{"formula": "orthorhombic vanadium(III) phosphate", "sg": "Pnma, no. 62", "xc": "r²SCAN+U", "electron effective mass along the c axis [m_e]": 25, "electron effective mass along a [m_e]": 34}
{"formula": "monoclinic Ga2AlTe3", "sg": "C2/m, no. 12", "xc": "r²SCAN+rVV10", "effective electron mass in the b direction [m_e]": 0.21, "electron m* at 26° relative to [101] [m_e]": 0.40, "electron m* at 3° relative to [10−1] [m_e]": 0.52}